First-principles data

Task: estimate the PBEsol ΔSCF on r²SCAN+rVV10 geometries result for a surface F atom (bonded to Al, and to Si of the adsorbate; 0.1 Å below the adsorbate-free surface's top heavy atom) beside intact adsorbed SiCl4 on (0001)-oriented AlN with three-quarters of a monolayer of fluorine atoms, referenced to the topmost aluminum layer (coverage 1.00 × 10¹⁴ cm⁻²) (remark: its lab check passed, but had no case like this; the slab has an unscreened polarization field; the slab's own field lowers the top's lines by roughly 0.55 eV against the substrate's; at best metastable, as a reacted form is lower; a bond of the surface opens).
Answer: binding energy E_b of the fluorine 1s level with respect to the vacuum level of the surface without adsorbates (calibrated to one measured line) 694.49 eV